compound  symmetry  system  method  ²⁷Al nuclear quadrupole coupling constant (NQCC) [MHz]  ∫(ρ↑ − ρ↓) dV over the atom's Voronoi cell [electrons]
α-Al2O3  R-3c  Mo on Al's site, charge +1, spin 1, about C1 symmetry, nucleus: Al with 6 O at 1.83 to 1.99 Å, 3.54 Å from the atom with the most spin, mean of 2 alike  PBEsol on HSE06 geometries  2.65  0.005